Simulation summary

monoclinic Hf₂Zr₂S₃Se₅ [Pm, no. 6], Ti incorporated on the Zr sublattice (next to 1 S and 5 Se), site fraction 1/4 / r²SCAN+D3(BJ) / substitution energy: 0.96 eV
monoclinic MnCrF₅ [C2/c, no. 15], Al incorporated on the Mn sublattice, site fraction 1/4 / HSE06 / substitution energy: -1.17 eV